First-principles data

compound; symmetry; system; functional; remark; result
chalcopyrite CdSnAs2; -; substitutional Bi on the Cd site, substitution level 1/8; DFT (LDA); -; computed HOMO-LUMO energy gap ΔEHL 0.000 eV
8H-SiC; P63mc; Ir substituting for Si (site 3 of 4), 12.5% Ir; DFT-HSE06; doubtful: the moment doesn't fit the electron count, so bands are partly filled on this k-mesh; "computed HOMO-LUMO energy gap ΔEHL 0.000 eV; net spin magnetic moment per cell 0.625 μ_B; highest spin magnetic moment among all atomic sites 0.347 μ_B"
Sn8Ge2S9Se; P1, No. 1; neutral vacant Sn site (site 3 of 8), 40-atom host supercell; DFT-HSE06; -; computed HOMO-LUMO energy gap ΔEHL 0.000 eV
Sn4Ge3Si9; Pm, No. 6; neutral native Ge interstitial, 32-atom host supercell; OFR2; -; computed HOMO-LUMO energy gap ΔEHL 0.000 eV